With r2SCAN ΔSCF on r2SCAN+rVV10 geometries, we obtain for a C atom (bonded to 2 H, N and C) of intact adsorbed HNEtMe on clean TiN(100) slab (0.86 nm⁻² coverage) (remark: not checked against measurements) an initial-state part of the C 1s shift (relative to C bonded to 2 H, N and C in gaseous HNEtMe, after adding the adsorbate-free surface's work function) of 0.87 eV.
Calculations on the gas-phase electron-impact dissociative ionization e + Mn(SiH3)(CO)4 → Mn(SiH3)(CO)3⁺ + CO + 2e with ωB97M-V//ωB97X-D3(BJ) (remark: not checked against measurements; far from the other functionals; a ground state's spin is unsure) yield a thermochemical threshold at 0 K of 8.27 eV.